a Ni₃TcGe₄(011) slab (Pm) was studied in PET-MAD, where its H₂ dissociation TS energy from a machine-learning potential on structures it optimized equals -0.72 eV, its E_ads(H₂, molecular) (MLIP energies and geometries) equals -0.74 eV and its machine-learned force field (MLFF) energy of side-by-side H₂ dissociation products at MLFF-optimized geometries equals -0.83 eV.
The (001) surface of Ni2Pd2Bi3Sb (Pmm2) was studied in PET-MAD, where its H₂ dissociation TS energy from a machine-learning potential on structures it optimized equals -0.03 eV and its machine-learned force field (MLFF) energy of side-by-side H₂ dissociation products at MLFF-optimized geometries equals -0.13 eV.
Within PET-MAD, a TiZrSb(001) slab (I4/mmm) is found to have a H₂ dissociation TS energy from a machine-learning potential on structures it optimized of 0.52 eV, an E_ads(H₂, molecular) (MLIP energies and geometries) of -0.25 eV and a machine-learned force field (MLFF) energy of side-by-side H₂ dissociation products at MLFF-optimized geometries of 0.27 eV.
Within PET-MAD, a ThY₃P₄(100) slab (Pm3̄m) is found to have a H₂ dissociation TS energy from a machine-learning potential on structures it optimized of 1.50 eV and a machine-learned force field (MLFF) energy of side-by-side H₂ dissociation products at MLFF-optimized geometries of 1.20 eV.
Within PET-MAD, the (131) surface of LaNiGaGe (Cmcm) is found to have a H₂ dissociation TS energy from a machine-learning potential on structures it optimized of -0.51 eV, an E_ads(H₂, molecular) (MLIP energies and geometries) of -0.58 eV and a machine-learned force field (MLFF) energy of side-by-side H₂ dissociation products at MLFF-optimized geometries of -1.12 eV.
a Sn₂Zr₂C(0001) slab (R3̄m) was studied in PET-MAD, where its H₂ dissociation TS energy from a machine-learning potential on structures it optimized equals 0.62 eV, its E_ads(H₂, molecular) (MLIP energies and geometries) equals -0.23 eV and its machine-learned force field (MLFF) energy of side-by-side H₂ dissociation products at MLFF-optimized geometries equals -0.15 eV.